Formula  Method  Remark  ΔEr (each adsorbed species calculated separately) [eV]
cyclo[C(CH2CH)CHCHCHCH]* + * → cyclo[C(CH2C)CHCHCHCH]* + H* over Ir(100)  RPBE//rev-vdW-DF2  not checked against measurements  -0.10